Calculations on an atomically thin sheet of Sn4Se3S3Te2 with DFT-LDA yield a D(E) averaged from about 0.2 eV below to about 0.2 eV above EF of 0.236 states/eV per atom.
With GGA-PBEsol, we obtain for Nb4VN5 (I4/mmm, #139) ((100) in-plane biaxial strain of +3%) a D(E) averaged from about 0.2 eV below to about 0.2 eV above EF of 0.538 states/eV per atom, a spin polarization around the Fermi energy of 18.81 %, a max. atomic spin moment ms of 1.031 μ_B, an elastic strain energy of 25.85 meV atom⁻¹ and a mean biaxial stress (tension positive) of 13.45 GPa.
When Ru (P63/mmc) is measured, the melting point is 2333 °C. With GGA-PBEsol, we obtain for Ru a D(E) averaged from about 0.2 eV below to about 0.2 eV above EF of 0.765 states/eV per atom, a ⟨vF⟩ of 7.001 10⁵ m/s and a melting point of 2700 K.
With revPBE, we obtain for Pd3In (Pm-3m, #221) a D(E) averaged from about 0.2 eV below to about 0.2 eV above EF of 0.772 states/eV per atom, a ⟨vF⟩ of 3.451 10⁵ m/s and an energy per atom referenced to form 1 in space group I4/mmm of 29.83 meV atom⁻¹.
With r²SCAN, we obtain for Rh (under an applied pressure of 10 GPa) a D(E) averaged from about 0.2 eV below to about 0.2 eV above EF of 1.207 states/eV per atom and a ⟨vF⟩ of 6.545 10⁵ m/s.
Calculations on GaHg (P213, #198) (under uniaxial strain of -1% in the [001] direction) with GGA-PBE yield a D(E) averaged from about 0.2 eV below to about 0.2 eV above EF of 0.447 states/eV per atom and a uniaxial stress σ (positive in tension) of 0.084 GPa.
Calculations on rock-salt ZrC (Fm-3m) with GGA-PBEsol yield a D(E) averaged from about 0.2 eV below to about 0.2 eV above EF of 0.156 states/eV per atom and a ⟨vF⟩ of 5.546 10⁵ m/s.
With vdW-DF-cx, we obtain for AlBNSb (Cm, #8) (ε = -2.25% along [010], all other strain components zero) a D(E) averaged from about 0.2 eV below to about 0.2 eV above EF of 0.325 states/eV per atom.
Calculations on CoCu3 (R-3m) with RPBE yield a D(E) averaged from about 0.2 eV below to about 0.2 eV above EF of 0.623 states/eV per atom, a ⟨vF⟩ of 4.513 10⁵ m/s, a spin polarization around the Fermi energy of -48.37 % and a max. atomic spin moment ms of 1.645 μ_B.
Calculations on Hf4ZrCN4 (Imm2, #44) with r²SCAN yield a D(E) averaged from about 0.2 eV below to about 0.2 eV above EF of 0.278 states/eV per atom.
Calculations on Ta2V2TiC5 (I4/mmm, #139) with r²SCAN yield a D(E) averaged from about 0.2 eV below to about 0.2 eV above EF of 0.482 states/eV per atom.
With GGA-PBEsol, we obtain for Ni3Cu3Sn2 (Pm, #6) (under uniaxial strain of -1% in the [100] direction) a D(E) averaged from about 0.2 eV below to about 0.2 eV above EF of 0.487 states/eV per atom, an elastic strain energy of 0.484 meV atom⁻¹ and a uniaxial stress σ (positive in tension) of -1.191 GPa.
Calculations on Ni6AuHg (P-6m2, #187) (+2.25% (11-20) biaxial strain, out-of-plane dimension fixed) with GGA-PBEsol yield a D(E) averaged from about 0.2 eV below to about 0.2 eV above EF of 1.448 states/eV per atom, a spin polarization around the Fermi energy of -68.01 %, a max. atomic spin moment ms of 0.465 μ_B and a mean biaxial stress (tension positive) of 8.419 GPa.
With r²SCAN, we obtain for LaBiRu2O6 (P4/mmm, #123) a D(E) averaged from about 0.2 eV below to about 0.2 eV above EF of 0.548 states/eV per atom, a spin polarization around the Fermi energy of -79.29 % and a max. atomic spin moment ms of 0.868 μ_B.
With GGA-PBEsol, we obtain for TaMoN (P4/nmm) a D(E) averaged from about 0.2 eV below to about 0.2 eV above EF of 0.251 states/eV per atom.
Calculations on RuIrGeSi (P4mm, #99) with GGA-PBEsol yield a D(E) averaged from about 0.2 eV below to about 0.2 eV above EF of 0.467 states/eV per atom, an unscreened plasma energy averaged over polarisation directions of 5.833 eV, an in-plane Drude plasma frequency of 6.069 eV, an ωp ∥ c of 5.332 eV, an orientation-averaged ρλ product of 10.23 10⁻¹⁶ Ω m² and a ρλ figure of merit for basal-plane transport of 10.33 10⁻¹⁶ Ω m².
Calculations on VO2(R) with GGA-PBEsol yield a D(E) averaged from about 0.2 eV below to about 0.2 eV above EF of 0.521 states/eV per atom, a spin polarization around the Fermi energy of 91.15 % and a max. atomic spin moment ms of 0.820 μ_B.
With optB88-vdW, we obtain for TaWCr2P4 (Amm2, #38) (applied [100]–[010] shear of +4.5%) a D(E) averaged from about 0.2 eV below to about 0.2 eV above EF of 0.439 states/eV per atom, an elastic strain energy of 15.07 meV atom⁻¹ and a shear stress component of 7.621 GPa.
With GGA-PBE, we obtain for LiLaBi2 (P4/nmm) (-0.75% uniaxial strain along [110]) (remark: doubtful) a D(E) averaged from about 0.2 eV below to about 0.2 eV above EF of 0.317 states/eV per atom.
Calculations on hexagonal Ni2Si with rSCAN yield a D(E) averaged from about 0.2 eV below to about 0.2 eV above EF of 0.533 states/eV per atom.
Calculations on CuZn3O4 (Cm, #8) with GGA-PBEsol yield a D(E) averaged from about 0.2 eV below to about 0.2 eV above EF of 0.392 states/eV per atom, a spin polarization around the Fermi energy of -54.03 % and a max. atomic spin moment ms of 0.532 μ_B.
Calculations on Hf2ZrWC4 (C2/m) (-1.5% biaxial strain in the (100) plane) with DFT-LDA yield a D(E) averaged from about 0.2 eV below to about 0.2 eV above EF of 0.296 states/eV per atom.
With r2SCAN+rVV10, we obtain for TaSi4Ge5 (I-4m2, #119) a D(E) averaged from about 0.2 eV below to about 0.2 eV above EF of 0.420 states/eV per atom.
With r2SCAN+SOC, we obtain for a sheet of HfNbSeSTe2 (remark: doubtful) a D(E) averaged from about 0.2 eV below to about 0.2 eV above EF of 0.606 states/eV per atom.